DFT results

When the reaction N(surface) + 3/2 F2(g) → 3 F(surface) + 1/2 N2(g) on β-Si3N4(10-10) after exchange of 6.0 N/nm² for F at a F:N ratio of 3:1, starting from the bare surface (A = 1.32 nm² per surface cell) is calculated with RPBE//r²SCAN+rVV10 (remark: not checked against measurements; a rebuilt layer, which a real surface needn't reach), the average reaction energy from zero to this coverage is -11.98 eV.